Compound	Symmetry	Method	Result
Rb3NaU2Se6	C2/m, no. 12	hybrid DFT (HSE06)	calculated band gap 2.16 eV
2H-LaBr2	-	r²SCAN+rVV10	net moment 0.00 μB/atom